Compound; Space group; Functional; Electron effective mass [m_e]
SnPb4SeTe4; No. 139; DFT (LDA); 0.17